Calculated properties

Formula, Symmetry, Functional, Result
Nb2CuZn, #123, DFT (r2SCAN), "plasma frequency ω_p 6.03 eV; root mean square (RMS) electron velocity on the Fermi surface 6.08 ×10⁵ m/s; ρ·λ 8.72 ×10⁻¹⁶ Ω m²; ω_p,min 4.37 eV; maximum plasma frequency 6.71 eV; resistivity scaling figure of merit ρλ for the best axis 6.95 ×10⁻¹⁶ Ω m²"
Sc5As4S, #71, DFT (r2SCAN), "plasma frequency ω_p 3.45 eV; root mean square (RMS) electron velocity on the Fermi surface 6.62 ×10⁵ m/s; ρ·λ 28.0 ×10⁻¹⁶ Ω m²; ω_p,min 3.32 eV; maximum plasma frequency 3.63 eV; resistivity scaling figure of merit ρλ for the best axis 25.7 ×10⁻¹⁶ Ω m²"
Ba2La3NpN6, C2/m, DFT (r2SCAN), "plasma frequency ω_p 1.63 eV; root mean square (RMS) electron velocity on the Fermi surface 2.18 ×10⁵ m/s; ρ·λ 45.4 ×10⁻¹⁶ Ω m²; ω_p,min 1.06 eV; maximum plasma frequency 2.06 eV; resistivity scaling figure of merit ρλ for the best axis 30.7 ×10⁻¹⁶ Ω m²"
Mg6GaGe2, #71, DFT (r2SCAN), "plasma frequency ω_p 3.30 eV; root mean square (RMS) electron velocity on the Fermi surface 5.99 ×10⁵ m/s; ρ·λ 28.6 ×10⁻¹⁶ Ω m²; ω_p,min 3.12 eV; maximum plasma frequency 3.57 eV; resistivity scaling figure of merit ρλ for the best axis 24.9 ×10⁻¹⁶ Ω m²"
Ni2Pt6Al, C2/m, DFT (r2SCAN), "plasma frequency ω_p 3.77 eV; root mean square (RMS) electron velocity on the Fermi surface 3.55 ×10⁵ m/s; ρ·λ 14.2 ×10⁻¹⁶ Ω m²; ω_p,min 3.52 eV; maximum plasma frequency 3.93 eV; resistivity scaling figure of merit ρλ for the best axis 13.1 ×10⁻¹⁶ Ω m²"
La11Pt4Ga9, #65, DFT (r2SCAN), "plasma frequency ω_p 2.57 eV; root mean square (RMS) electron velocity on the Fermi surface 3.47 ×10⁵ m/s; ρ·λ 27.9 ×10⁻¹⁶ Ω m²; ω_p,min 1.42 eV; maximum plasma frequency 3.80 eV; resistivity scaling figure of merit ρλ for the best axis 13.7 ×10⁻¹⁶ Ω m²"
La5Al2Sb, #140, DFT (r2SCAN), "plasma frequency ω_p 1.81 eV; root mean square (RMS) electron velocity on the Fermi surface 2.16 ×10⁵ m/s; ρ·λ 35.7 ×10⁻¹⁶ Ω m²; ω_p,min 1.67 eV; maximum plasma frequency 1.88 eV; resistivity scaling figure of merit ρλ for the best axis 32.5 ×10⁻¹⁶ Ω m²"
Ni3RhTe8, #12, r²SCAN+rVV10, "plasma frequency ω_p 3.56 eV; root mean square (RMS) electron velocity on the Fermi surface 5.08 ×10⁵ m/s; ρ·λ 22.0 ×10⁻¹⁶ Ω m²; ω_p,min 3.14 eV; maximum plasma frequency 3.91 eV; resistivity scaling figure of merit ρλ for the best axis 19.5 ×10⁻¹⁶ Ω m²"
Y3S2, #167, DFT (r2SCAN), "plasma frequency ω_p 1.37 eV; root mean square (RMS) electron velocity on the Fermi surface 1.83 ×10⁵ m/s; ρ·λ 53.7 ×10⁻¹⁶ Ω m²; ω_p,min 1.05 eV; maximum plasma frequency 1.50 eV; resistivity scaling figure of merit ρλ for the best axis 47.6 ×10⁻¹⁶ Ω m²"
CaMg8Cu4, #139, DFT (r2SCAN), "plasma frequency ω_p 5.26 eV; root mean square (RMS) electron velocity on the Fermi surface 6.94 ×10⁵ m/s; ρ·λ 13.4 ×10⁻¹⁶ Ω m²; ω_p,min 5.24 eV; maximum plasma frequency 5.28 eV; resistivity scaling figure of merit ρλ for the best axis 13.0 ×10⁻¹⁶ Ω m²"
Ba3InGa, #12, DFT (r2SCAN), "plasma frequency ω_p 1.78 eV; root mean square (RMS) electron velocity on the Fermi surface 3.17 ×10⁵ m/s; ρ·λ 55.0 ×10⁻¹⁶ Ω m²; ω_p,min 0.88 eV; maximum plasma frequency 2.71 eV; resistivity scaling figure of merit ρλ for the best axis 25.4 ×10⁻¹⁶ Ω m²"
Ir5PdAl6, #65, DFT (r2SCAN), "plasma frequency ω_p 3.34 eV; root mean square (RMS) electron velocity on the Fermi surface 4.35 ×10⁵ m/s; ρ·λ 21.4 ×10⁻¹⁶ Ω m²; ω_p,min 2.83 eV; maximum plasma frequency 3.82 eV; resistivity scaling figure of merit ρλ for the best axis 17.1 ×10⁻¹⁶ Ω m²"
TaNiS3, #11, r²SCAN+rVV10, "plasma frequency ω_p 2.27 eV; root mean square (RMS) electron velocity on the Fermi surface 2.93 ×10⁵ m/s; ρ·λ 29.2 ×10⁻¹⁶ Ω m²; ω_p,min 1.47 eV; maximum plasma frequency 3.08 eV; resistivity scaling figure of merit ρλ for the best axis 16.6 ×10⁻¹⁶ Ω m²"
Ba2RhGa7, #115, DFT (r2SCAN), "plasma frequency ω_p 3.65 eV; root mean square (RMS) electron velocity on the Fermi surface 5.97 ×10⁵ m/s; ρ·λ 23.9 ×10⁻¹⁶ Ω m²; ω_p,min 2.68 eV; maximum plasma frequency 4.05 eV; resistivity scaling figure of merit ρλ for the best axis 20.0 ×10⁻¹⁶ Ω m²"
ZrNi2Pt, I-4m2, DFT (r2SCAN), "plasma frequency ω_p 3.97 eV; root mean square (RMS) electron velocity on the Fermi surface 4.14 ×10⁵ m/s; ρ·λ 14.2 ×10⁻¹⁶ Ω m²; ω_p,min 3.89 eV; maximum plasma frequency 4.00 eV; resistivity scaling figure of merit ρλ for the best axis 13.2 ×10⁻¹⁶ Ω m²"
Sr5Pd2Bi5, C2/m, r²SCAN+rVV10, "plasma frequency ω_p 1.96 eV; root mean square (RMS) electron velocity on the Fermi surface 4.26 ×10⁵ m/s; ρ·λ 59.0 ×10⁻¹⁶ Ω m²; ω_p,min 0.53 eV; maximum plasma frequency 2.94 eV; resistivity scaling figure of merit ρλ for the best axis 27.2 ×10⁻¹⁶ Ω m²"
Hf2ZrCo2Si3, #63, DFT (r2SCAN), "plasma frequency ω_p 2.79 eV; root mean square (RMS) electron velocity on the Fermi surface 2.96 ×10⁵ m/s; ρ·λ 20.7 ×10⁻¹⁶ Ω m²; ω_p,min 2.18 eV; maximum plasma frequency 3.17 eV; resistivity scaling figure of merit ρλ for the best axis 16.8 ×10⁻¹⁶ Ω m²"
La2Mg4CoPt, #38, DFT (r2SCAN), "plasma frequency ω_p 2.64 eV; root mean square (RMS) electron velocity on the Fermi surface 3.51 ×10⁵ m/s; ρ·λ 27.8 ×10⁻¹⁶ Ω m²; ω_p,min 1.82 eV; maximum plasma frequency 3.37 eV; resistivity scaling figure of merit ρλ for the best axis 18.6 ×10⁻¹⁶ Ω m²"
MnRu5Ga6, #71, DFT (r2SCAN), "plasma frequency ω_p 3.08 eV; root mean square (RMS) electron velocity on the Fermi surface 4.30 ×10⁵ m/s; ρ·λ 24.2 ×10⁻¹⁶ Ω m²; ω_p,min 2.65 eV; maximum plasma frequency 3.40 eV; resistivity scaling figure of merit ρλ for the best axis 20.7 ×10⁻¹⁶ Ω m²"
Cu5Zn2Ga2, #12, DFT (r2SCAN), "plasma frequency ω_p 7.05 eV; root mean square (RMS) electron velocity on the Fermi surface 9.73 ×10⁵ m/s; ρ·λ 10.1 ×10⁻¹⁶ Ω m²; ω_p,min 6.10 eV; maximum plasma frequency 7.91 eV; resistivity scaling figure of merit ρλ for the best axis 8.39 ×10⁻¹⁶ Ω m²"
ScRu2Al2, P4/mbm, DFT (r2SCAN), "plasma frequency ω_p 3.79 eV; root mean square (RMS) electron velocity on the Fermi surface 4.99 ×10⁵ m/s; ρ·λ 18.1 ×10⁻¹⁶ Ω m²; ω_p,min 3.77 eV; maximum plasma frequency 3.83 eV; resistivity scaling figure of merit ρλ for the best axis 15.1 ×10⁻¹⁶ Ω m²"
Zr3Ir4, #148, DFT (r2SCAN), "plasma frequency ω_p 2.88 eV; root mean square (RMS) electron velocity on the Fermi surface 2.89 ×10⁵ m/s; ρ·λ 18.3 ×10⁻¹⁶ Ω m²; ω_p,min 2.74 eV; maximum plasma frequency 3.14 eV; resistivity scaling figure of merit ρλ for the best axis 16.5 ×10⁻¹⁶ Ω m²"
Sc3In3ZrSe8, R-3m, r²SCAN+rVV10, "plasma frequency ω_p 0.30 eV; root mean square (RMS) electron velocity on the Fermi surface 2.29 ×10⁵ m/s; ω_p,min 0.26 eV; maximum plasma frequency 0.38 eV"
NiRhPt2, #123, DFT (r2SCAN), "plasma frequency ω_p 7.00 eV; root mean square (RMS) electron velocity on the Fermi surface 4.62 ×10⁵ m/s; ρ·λ 5.69 ×10⁻¹⁶ Ω m²; ω_p,min 6.38 eV; maximum plasma frequency 7.28 eV; resistivity scaling figure of merit ρλ for the best axis 5.36 ×10⁻¹⁶ Ω m²"